Q: What does r2SCAN give for RbLaSiO4 (P212121)?
A: The theoretical density is 5.18 g cm⁻³, the energy above the lowest-energy combination of other phases is 2 meV/atom and the cohesive energy per atom is 6.11 eV atom⁻¹.